Simulation summary

r2SCAN+rVV10 gives a two-dimensional structure of ScTeCl (uniaxial strain εxx = +2%, x ∥ shortest lattice vector) an electron effective mass of 0.86 m_e.
LAK gives MgHg2S3 (Pmn2_1, no. 31) an electron effective mass of 0.15 m_e.
DFT (PBEsol) predicts that Y2ScInN4 (R3m, no. 160) (ε_biax = -3% in the (0001) plane) has an electron effective mass of 0.33 m_e.
DFT-LDA predicts that HfSn4S10 (P-3m1, no. 164) has an electron effective mass of 0.47 m_e.
r2SCAN meta-GGA predicts that HgZnS2 (P3m1) (remark: doubtful: the gap is so narrow that the bands may be inverted) has an electron effective mass of 0.09 m_e.
PBE+D3(BJ) predicts that CuAsPCl (P3m1, no. 156) (remark: doubtful: the gap is so narrow that the bands may be inverted) has an electron effective mass of 0.21 m_e.
DFT (PBE) gives ordered Cd0.75Zn0.25S (Pm, no. 6) (under biaxial strain of +1% in the (001) plane, other dimensions fixed) an electron effective mass of 0.13 m_e.
TASK gives ScGaInAlO6 (Cm, no. 8) an electron effective mass of 0.42 m_e.
PW91 predicts that ordered Hf0.25Zr0.75O2 (P-4m2, no. 115) (ε_biax = -0.8% in the (001) plane) has an electron effective mass of 0.89 m_e.
PBE+D3(BJ) predicts that SnSSe (Cm, no. 8) (remark: doubtful) has an electron effective mass of 0.34 m_e.
GFN1-xTB (tight binding) gives carbon (Fd-3m, no. 227) (ε_biax = -2% in the (001) plane) an electron effective mass of 0.36 m_e. In experiments on unstrained C (diamond, Fd-3m), the electron mass is 0.386 m_e (single crystal, conductivity, time-resolved cyclotron resonance).
DFT (PBE) gives ordered Mg0.125Zn0.875O (Pm, no. 6) (-0.5% [001] uniaxial strain) an electron effective mass of 0.18 m_e.